DFT results

We ran DFT (PBE) on a V_B[0] center (6-fold site) in alpha-boron (48-atom cell, chemical potentials of the pure elements) (remark: doubtful: it includes the strain energy of another functional's geometry) and found that its defect formation energy is 4.3 eV.

We ran DFT (PBE) on the (0001) facet of GaAlO3 in R-3, rhombohedral (film thickness 8.8 Å) (remark: doubtful: it includes the strain energy of another functional's geometry) and found that its surface energy is 1.3 J m-2.

When an Al_Ni center in NiCu2 in Fm-3m, cubic (1-in-8 replacement) is calculated with PET-OMat-S (machine-learned potential), the ΔE_sub is -0.9 eV.

We ran PBE+D3 on the (010) surface of InGaAl2Sb4 in Cm (6.6 Å film) (remark: doubtful: the gap is so narrow that the bands may be crossed or inverted) and found that its calculated minimum vertical band gap is 0.263 eV.

We ran vdW-DF-cx on a Ge_Al center (site 5 of 7) in Al7P2As5 in R3m, rhombohedral (with 14.3% germanium) (remark: doubtful) and found that its M_tot per cell is 0.127 μ_B and its maximum atom-resolved spin moment is 0.066 μ_B.

We ran MACE-MPA-0+D3(BJ) (machine-learned potential) on Ge2CO2 in I-4m2, tetragonal and found that its average volume per atom is 12 Å³/atom.

When the (110) facet of ZrTaC2 in P4/mmm, tetragonal (film thickness 9.2 Å) is calculated with DFT (PBE), the average nearest-neighbor distance is 2.214 Å, the film thickness (nucleus to nucleus) is 6.944 Å and the minimum nearest-neighbour distance is 2.077 Å.

When a V_Co[0] center in Heusler Co2MnGa in Fm-3m, cubic (calculated in a cell of 32 atoms) is calculated with DFT (PBEsol) (remark: doubtful), the M_tot per cell is 31.52 μ_B.

When the (010) facet of BaPCl in Cc, monoclinic (film thickness 4.7 Å) is calculated with DFT (PBE), the E_vac − E_CBM is 2.4 eV.

When Zr substituting for Ti (6-fold site) in BaSrTi2O6 in P4mm (1 in 6) is calculated with AM05 (remark: doubtful: it includes the strain energy of another functional's geometry), the ΔE_sub is -0.5 eV.

We ran r2SCAN meta-GGA on a V_N[0] center (site 6 of 6) in Y2Sc3InN6 in Pm, monoclinic (36-atom cell, chemical potentials of the pure elements) (remark: doubtful: it includes the strain energy of another functional's geometry) and found that its defect formation energy is 3.4 eV.

We ran DFT-LDA on a nanosheet of 1T-platinum diselenide (2 ML) and found that its E_vac − E_CBM is 4.8 eV.

When GeSc2TeS3 in Imm2 is calculated with MACE-MPA-0 (machine-learned potential) (remark: doubtful: the cell and its end members may not have kept one structure), the ΔH_mix relative to GeSc2Te4 (I-4m2) and GeSc2S4 (I-4m2) is 90.01 meV per atom.

When rutile zinc fluoride in P42/mnm, tetragonal is calculated with HSE06 hybrid DFT, the calculated widest gap in the density of states around EF is 6.053 eV and the calculated energy separation between the highest filled and lowest empty states is 6.053 eV. Measurements on ZnF2 (P42/mnm) find a band gap of 7.0 eV.

We ran DFT (PBE) on a B_C center (site 1 of 2) in HfZr4C2N3 in Cm, monoclinic (1-in-6 replacement) (remark: doubtful: it includes the strain energy of another functional's geometry) and found that its ΔE_sub is 1.1 eV.

When the (11-20) facet of Cd3ZnSe2Te2 in P3m1, trigonal (film thickness 11.1 Å) is calculated with DFT (PBE), the E_vac − E_CBM is 4.1 eV.